Calculated properties

r2SCAN predicts that NpAsSe [P4/nmm, tetragonal] has a DOS within ~0.2 eV of E$_{F}$ of 0.596 states/eV per atom, a degree of spin polarisation around E$_{F}$ of 73.08 % and a largest single-site spin moment (m$_{max}$) of 3.581 Bohr magnetons. AM05 predicts that Fe$_{5}$Ge [P$\bar{3}$m1, trigonal] has a DOS within ~0.2 eV of E$_{F}$ of 0.883 states/eV per atom, a degree of spin polarisation around E$_{F}$ of -25.24 % and a largest single-site spin moment (m$_{max}$) of 2.465 Bohr magnetons.